Calculated properties

Formula, Space group, Case, Theory, Remark, Result
monoclinic RbBiCr4O14, P2_1/c, point defect Cr_i, r2SCAN with HSE06 band edges, further charges may be stable, emission width at 300 K (electron capture at charge +4) 0.49 eV
monoclinic K2NaUTe4, P2/m, -, r2SCAN+rVV10, -, energy above hull 54 meV/atom